{"formula": "WC-type TaN", "xc": "r2SCAN+rVV10", "density of states within about 0.4 eV of the Fermi energy [states/eV per atom]": 0.039}
{"formula": "Fe5Si3", "sg": "Im-3m", "xc": "HISS", "density of states within about 0.4 eV of the Fermi energy [states/eV per atom]": 0.214, "spin polarization around the Fermi energy [%]": 52.78, "maximum spin magnetic moment on a single atom [μ_B]": 3.362, "experiment": "Fe5Si3 (D8_8 (Mn5Si3 type), P63/mcm): ordered moment 1.05 μB (for Fe, 0 K, 4d site)"}
{"formula": "TiRu3Al2", "sg": "P4/mmm, no. 123", "xc": "AM05", "density of states within about 0.4 eV of the Fermi energy [states/eV per atom]": 0.648}
{"formula": "NbRu2Al", "sg": "Fm-3m", "xc": "mBEEF", "density of states within about 0.4 eV of the Fermi energy [states/eV per atom]": 0.064}
{"formula": "MoPtNi2", "sg": "I4/mmm, no. 139", "xc": "r2SCAN", "density of states within about 0.4 eV of the Fermi energy [states/eV per atom]": 0.806}
{"formula": "TiNi", "sg": "Cmcm, no. 63", "xc": "optB88-vdW", "density of states within about 0.4 eV of the Fermi energy [states/eV per atom]": 1.020}
{"formula": "A15 V3Pd", "sg": "Pm-3n", "case": "Hf substituting for Pd, 1 in 8", "xc": "BEEF-vdW", "density of states within about 0.4 eV of the Fermi energy [states/eV per atom]": 1.309}
{"formula": "Fe3Pd13", "sg": "Amm2, no. 38", "case": "neutral vacant Pd site (site 4 of 7), 32-atom simulation cell", "xc": "HSE06", "density of states within about 0.4 eV of the Fermi energy [states/eV per atom]": 0.435, "spin polarization around the Fermi energy [%]": -53.32, "total spin moment ms of the cell [μ_B]": 28.77, "maximum spin magnetic moment on a single atom [μ_B]": 3.831}
{"formula": "Hf2VC3", "sg": "P-3m1", "case": "Ge substituting for C (next to 3 Hf and 3 V), 1 in 12", "xc": "r2SCAN", "density of states within about 0.4 eV of the Fermi energy [states/eV per atom]": 0.328}
{"formula": "C15 TaV2", "case": "In substitutional on vanadium, 1/16 substitution", "xc": "LDA", "density of states within about 0.4 eV of the Fermi energy [states/eV per atom]": 1.008}
{"formula": "Ta2W4Mo", "sg": "R-3m", "case": "neutral W vacancy (next to 3 Mo, 4 Ta and 7 W), 28-atom cell", "xc": "HSE06", "density of states within about 0.4 eV of the Fermi energy [states/eV per atom]": 0.428}
{"formula": "Nb8N", "sg": "P42/mnm, no. 136", "case": "S substitutional on N, 1/4 substitution", "xc": "HISS", "density of states within about 0.4 eV of the Fermi energy [states/eV per atom]": 0.626}
{"formula": "ScPtNiSn", "sg": "F-43m", "case": "neutral Sn-on-Pt antisite, 32-atom cell", "xc": "r2SCAN", "density of states within about 0.4 eV of the Fermi energy [states/eV per atom]": 0.476}
{"formula": "La8SbP3Te4", "sg": "R-3m, no. 166", "case": "Se substitutional on P, 1/6 substitution", "xc": "r2SCAN+D3(BJ)+SOC", "density of states within about 0.4 eV of the Fermi energy [states/eV per atom]": 0.437}
{"formula": "Al4HfZr2C6", "sg": "R-3m, no. 166", "xc": "r2SCAN", "density of states within about 0.4 eV of the Fermi energy [states/eV per atom]": 0.145}
{"formula": "AgCuZnGeTe4", "sg": "I-4, no. 82", "case": "Cd substitutional on Zn, 1/5 substitution", "xc": "v2-sregTM", "density of states within about 0.4 eV of the Fermi energy [states/eV per atom]": 0.153}